DFT results

formula; system; theory; remark; ¹¹⁵In quadrupole coupling C_Q (eQV_zz/h) [MHz]
low-density non-crystalline InGaZnO₄ (mass density 5.53 g/cm³); In atom (bonded to 6 O at 2.05 to 2.37 Å), pristine, quenched model 7; HSE06 on r2SCAN geometries; "such values missed their lab check, which had only other elements; a learned potential made the glass"; 256